[DFT-PBEsol] hcp Cd (P63/mmc, hexagonal), -2.25% strain along [11-20], no Poisson relaxation (remark: doubtful): mean Fermi velocity ⟨v_F⟩ = 12.10 10⁵ m/s
[SCAN] hexagonal LaPtCu4 (P-6m2, hexagonal): density of states N(E) averaged over approximately E_F ± 0.2 eV = 0.430 states/eV per atom
[optPBE-vdW] AgBi3S6 (P-1), +1.6% uniaxial strain along [010], other dimensions held: lowest optical phonon frequency at Γ (imaginary shown as negative) = 26.75 cm-1
[DFT (LDA)] rhombohedral Mg2NiZn3 (R-3m, rhombohedral): volume per atom = 14.3 Å³/atom
[DFT (r2SCAN)] monoclinic In4NSbPAs (Cm, monoclinic), +1.5% strain along [010], no Poisson relaxation: mean nearest-neighbour (NN) spacing = 2.433 Å, distance from phosphorus to the closest atom in its first coordination shell = 2.564 Å, longest P–neighbour distance in the first coordination sphere = 2.600 Å
[MACE-MPA-0 (machine-learned potential)] rhombohedral InAl4P4As (R3m, rhombohedral): VRH shear modulus G = 39.39 GPa, polycrystalline Young's modulus (Hill) = 102.8 GPa, elastic stiffness constant C11 = 150.4 GPa, elastic stiffness constant C12 = 61.14 GPa, elastic stiffness constant C13 = 51.01 GPa, elastic stiffness constant C33 = 161.4 GPa
[SevenNet-l3i5 (machine-learned potential)] tetragonal FeNi2ZnN (P4/mmm, tetragonal): K_0 = 202 GPa
[r2SCAN+SOC] tetragonal AgCuIn (I4mm, tetragonal), (100) biaxial strain, ε_∥ = -4.5%, ε_⊥ = 0: theoretical energy gap = 0.00 eV